Calculated properties

clean NiSi(010) surface (indexed in Pnma with b as the shortest axis), surface Ni atom (bonded to 4 Si, and to S of the adsorbate; 0.2 Å above the adsorbate-free surface's top heavy atom) beside reacted SF4 (split into F2S (on Ni) and 2 × F (on Si)), adsorbed at an areal density of 0.89/nm² by PBEsol ΔSCF on r2SCAN+rVV10 geometries (remark: its lab check passed, but had no case like this; the thin slab distorts; the surface is metastable, as it has a lower form; its calibration, in a metal, may not carry over; other products may be lower) -> EB(Ni 2p3/2) (EF = 0, calibrated to one experimental line) 853.48 eV